Simulation summary

r2SCAN+rVV10 with HSE06 band edges gives Fm-3m CaF2(111) on C2/c BiVO4(110) a VBO (CaF2 − BiVO4) of -2.84 eV and a CBO (CaF2 − BiVO4) of 3.51 eV.
DFT (r2SCAN) gives Zr3Re3OsBe2 in P4322, tetragonal a mass per unit volume of 12.11 g/cm^3, an energy above the lowest-energy combination of other phases of 90 meV atom⁻¹, an atomization energy per atom of 6.52 eV/atom and a D(EF) of 0.64 per eV per atom.
DFT (r2SCAN) predicts that the (111) surface of Zr3P in Pnma has an electron work function of 3.22 eV.
r2SCAN+rVV10 with HSE06 band edges gives single-layer WSSe (Se side down) contacted by NiSi2(110) (remark: this method failed a lab check: a barrier's change between two contacts, against spectra) a φBn of 1.47 eV and a φBp of 0.461 eV.